Computed values

Crystal & Space group & lab value & Functional & Result \\
\hline
orthorhombic Ca(N$_{3}$)$_{2}$ (calcium diazide) & #70 & density = 2.2 g/cm³ & DFT (r2SCAN) & density 2.24 g/cm³; energy above competing phases 86 meV/atom; cohesive energy 4.60 eV/atom \\
rhombohedral YPt$_{6}$B$_{2}$ & #166 & - & DFT (r2SCAN) & density 15.44 g/cm³; energy above competing phases 43 meV/atom; cohesive energy 6.31 eV/atom; states at Fermi level 0.37 per eV per atom \\
monoclinic NiPtO$_{4}$ & #13 & - & r2SCAN+rVV10 & density 8.29 g/cm³; cohesive energy 4.48 eV/atom \\
monoclinic Ba$_{2}$ZnPN & #12 & - & r2SCAN+rVV10 & density 4.86 g/cm³; cohesive energy 3.75 eV/atom \\